crystal	symmetry	system	functional	remark	result
adsorbed NO on the (111) surface of molybdenum	-	supercell area of 1.2 nm²	rev-vdW-DF2	the surface itself rearranges	eΦ at an adsorbate coverage of 15.8 per nm² 6.03 eV; average Bader charge per adsorbate at a coverage of 15.8 nm⁻² -0.94 e
H-adsorbed Rh(111) (θ = 8.0 H/nm², initially adsorbate-free surface)	-	0.75 nm² supercell	RPBE//r2SCAN+rVV10	its electronic state is in doubt; r2SCAN+rVV10 missed its lab check on level shifts; r2SCAN+rVV10's magnetism here may be an artefact	electronic work function 5.07 eV; Φ(modified) − Φ(unmodified) 0.08 eV
IrAl	Pm-3m	free-standing 1.06 nm thick (110) film, 5 atomic layers	RPBE on rescaled r2SCAN geometries	this method missed its lab check on elements' work functions	workfunction ϕ 4.91 eV
adsorbed (CH3)3CN on the (110) surface of tungsten	-	supercell area of 1.78 nm²	rev-vdW-DF2	-	eΦ at an adsorbate coverage of 3.9 per nm² 3.20 eV; average Bader charge per adsorbate at a coverage of 3.9 nm⁻² -1.00 e
N-adsorbed Al(111) (θ = 7.3 N/nm², initially adsorbate-free surface)	-	0.83 nm² supercell	r2SCAN+rVV10	a rebuilt layer, which a real surface needn't reach; this method missed its lab check on level shifts	electronic work function 4.12 eV; Φ(modified) − Φ(unmodified) -0.07 eV
Ag	Fm-3m	isolated [100] nanowire with a diameter of 1.31 nm, made, 32 atoms per unit cell	PBEsol on rescaled r2SCAN geometries	this method missed its lab check on elements' work functions	workfunction ϕ 4.29 eV
overlayer of CH on Si-terminated Mo5Si3(110)	-	supercell area of 1.01 nm²	rev-vdW-DF2	the surface itself rearranges	eΦ at an adsorbate coverage of 13.9 per nm² 3.88 eV; average Bader charge per adsorbate at a coverage of 13.9 nm⁻² -1.51 e; eΦ at an adsorbate coverage of 14.9 per nm² 3.84 eV; average Bader charge per adsorbate at a coverage of 14.9 nm⁻² -1.52 e
Ir	Fm-3m	suspended (111)-oriented film, 0.89 nm in thickness,, 4-layer slab	r²SCAN	this method missed its lab check on elements' work functions	workfunction ϕ 5.56 eV
NO on TiN(100) with mixed N/Ti termination	-	supercell area of 1.07 nm²	rev-vdW-DF2	a forced packing, past saturation	eΦ at an adsorbate coverage of 17.7 per nm² 6.21 eV; average Bader charge per adsorbate at a coverage of 17.7 nm⁻² -0.36 e
PF3 on NiAl(110) with mixed Al/Ni termination	-	supercell area of 0.94 nm²	rev-vdW-DF2	the surface itself rearranges; a forced packing, past saturation	eΦ at an adsorbate coverage of 6.4 per nm² 5.34 eV; average Bader charge per adsorbate at a coverage of 6.4 nm⁻² -0.12 e
NiSi	Pnma	isolated [010] nanowire with a diameter of 0.43 nm, made, wire stoichiometry Ni2Si2, 4 atoms in the 1D unit cell	PBEsol on rescaled r2SCAN geometries	this method missed its lab check on elements' work functions; counted from a Fermi level inside its gap	workfunction ϕ 4.72 eV
pseudomorphic Ir on Pt(100)	-	1 monolayer	r2SCAN+rVV10	-	electronic work function (EWF) 5.90 eV; shortest adlayer–Pt(substrate) interatomic distance, first adlayer 2.67 Å; QTAIM (Bader) charge per atom of the first layer 0.02 e; top-layer spin magnetic moment per atom (Hirshfeld, absolute value) 0.00 μB; d-band center of the top layer relative to the Fermi level -1.95 eV
NH adsorbed on Al-terminated θ-CuAl2(001)	-	supercell area of 1.46 nm²	rev-vdW-DF2	-	eΦ at an adsorbate coverage of 0.7 per nm² 3.85 eV; average Bader charge per adsorbate at a coverage of 0.7 nm⁻² -1.67 e; eΦ at an adsorbate coverage of 2.7 per nm² 3.24 eV; average Bader charge per adsorbate at a coverage of 2.7 nm⁻² -1.67 e; eΦ at an adsorbate coverage of 5.5 per nm² 2.47 eV; average Bader charge per adsorbate at a coverage of 5.5 nm⁻² -1.69 e
O-covered RuAl(110) at a coverage of 4.0 O atoms/nm², starting from the clean surface	-	1.00 nm² supercell	r2SCAN+rVV10	r2SCAN+rVV10's magnetism here may be an artefact; this coverage is unstable against its neighbours, or a lower structure was missed; this method missed its lab check on level shifts	electronic work function 5.26 eV; Φ(modified) − Φ(unmodified) 0.43 eV
overlayer of SiH species on the ZrSi2(021) slab terminated by Si atoms (bulk axes c < a < b)	-	supercell area of 0.92 nm²	rev-vdW-DF2	the surface itself rearranges	eΦ at an adsorbate coverage of 13.1 per nm² 4.35 eV; average Bader charge per adsorbate at a coverage of 13.1 nm⁻² -0.12 e; eΦ at an adsorbate coverage of 14.2 per nm² 4.54 eV; average Bader charge per adsorbate at a coverage of 14.2 nm⁻² -0.10 e
Cu	Fm-3m	suspended (111)-oriented film, 0.21 nm in thickness,, 1-atomic-layer slab	r²SCAN	this method missed its lab check on elements' work functions	workfunction ϕ 4.90 eV
Co	P6_3/mmc	suspended (0001)-oriented film, 1.19 nm in thickness,, 6-layer slab	RPBE on rescaled PBEsol geometries	this method missed its lab check on elements' work functions	workfunction ϕ 4.74 eV
TiSi	Pnma	suspended (010)-oriented film, 0.91 nm in thickness,, 5-layer slab	PBEsol on rescaled r2SCAN geometries	this method missed its lab check on elements' work functions	workfunction ϕ 3.98 eV
Ru	P6_3/mmc	isolated [2-1-10] nanowire with a diameter of 1.51 nm, made, 36 atoms per unit cell	r²SCAN	this method missed its lab check on elements' work functions; magnetic here, unlike the bulk, perhaps spuriously	workfunction ϕ 4.73 eV
adlayer of atomic N on N-terminated ε-TaN(10-11)	-	supercell area of 1.12 nm²	rev-vdW-DF2	the surface itself rearranges; a forced packing, past saturation	eΦ at an adsorbate coverage of 11.6 per nm² 5.51 eV; average Bader charge per adsorbate at a coverage of 11.6 nm⁻² -0.98 e
pseudomorphic Ir on Pd(110)	-	1 monolayer	r2SCAN+rVV10	the slab's magnetism may be an artefact	electronic work function (EWF) 5.02 eV; shortest adlayer–Pd(substrate) interatomic distance, first adlayer 2.61 Å; QTAIM (Bader) charge per atom of the first layer -0.03 e; top-layer spin magnetic moment per atom (Hirshfeld, absolute value) 1.44 μB; d-band center of the top layer relative to the Fermi level -1.90 eV
SiH3(ads) layer on TiSi2(131) (C54 phase, Si/Ti-term., a < b < c)	-	supercell area of 1.11 nm²	rev-vdW-DF2	at best metastable in rev-vdW-DF2	eΦ at an adsorbate coverage of 7.2 per nm² 4.61 eV; average Bader charge per adsorbate at a coverage of 7.2 nm⁻² -0.21 e
coherently strained Os on Zr(0001)	-	1 ML	r2SCAN+rVV10	the slab's magnetism may be an artefact	electronic work function (EWF) 4.26 eV; shortest adlayer–Zr(substrate) interatomic distance, first adlayer 2.57 Å; top-layer spin magnetic moment per atom (Hirshfeld, absolute value) 0.00 μB; d-band center of the top layer relative to the Fermi level -0.95 eV
adsorbed SiH on the (111) surface of nickel	-	supercell area of 0.85 nm²	rev-vdW-DF2	-	eΦ at an adsorbate coverage of 1.2 per nm² 5.06 eV; average Bader charge per adsorbate at a coverage of 1.2 nm⁻² 0.57 e; eΦ at an adsorbate coverage of 4.7 per nm² 4.55 eV; average Bader charge per adsorbate at a coverage of 4.7 nm⁻² 0.53 e; eΦ at an adsorbate coverage of 7.1 per nm² 4.35 eV; average Bader charge per adsorbate at a coverage of 7.1 nm⁻² 0.50 e
an adlayer of SiH on Mo/Si-terminated tetragonal MoSi2(110)	-	1.25 nm² cell	rev-vdW-DF2	-	eΦ at an adsorbate coverage of 8.0 per nm² 4.51 eV; average Bader charge per adsorbate at a coverage of 8.0 nm⁻² -0.07 e; eΦ at an adsorbate coverage of 12.0 per nm² 4.64 eV; average Bader charge per adsorbate at a coverage of 12.0 nm⁻² -0.04 e; eΦ at an adsorbate coverage of 12.8 per nm² 4.70 eV; average Bader charge per adsorbate at a coverage of 12.8 nm⁻² -0.05 e
CoSi2	Fm-3m	suspended (111)-oriented film, 1.23 nm in thickness,, 12 atomic planes, both surfaces ending in Si 0.77 Å above the adjacent Co plane as cut, ordered Cl overlayer adsorbed on the upper surface at a coverage of 8.2 atoms nm⁻²	r²SCAN	this method missed its lab check on elements' work functions	average work function of the top and bottom surfaces 5.46 eV
an adlayer of atomic C on Al-terminated Al3Ti(110)	-	1.4 nm² cell	rev-vdW-DF2	the surface itself rearranges; may be far too high, as forms that rebuild the surface were set aside	eΦ at an adsorbate coverage of 11.4 per nm² 4.08 eV